crystal, symmetry, theory, PBEsol frequency of the lowest zone-center optical mode (imaginary given as negative) [1/cm], PBEsol wavenumber of the highest mode at q = 0 with no LO-TO correction [1/cm], PBEsol-calculated frequency of the lowest-lying cell-doubling phonon (negative for an unstable mode) [1/cm], "PBEsol frequency of the most unstable phonon mode (negative, or 0 if no mode is unstable) [1/cm]", maximum lattice vibrational frequency at the PBEsol level [1/cm]
cubic C3La2, No. 220, "PBEsol, harmonic", -78, 1445, -117, -117, 1445